DFT results

HfWO5 [Pm] ((100)-plane biaxial strain: +1.5%) was studied in WC (remark: doubtful: the gap is so narrow that the bands may be crossed or inverted), where its calculated band gap equals 0.11 eV.